First-principles data

| Compound | Space group | Functional | Hole mass (harmonic mean over directions) [m_e] |
|---|---|---|---|
| ScY₂AlO₆ | P6̄m2 | DFT-PBEsol | 1.414 |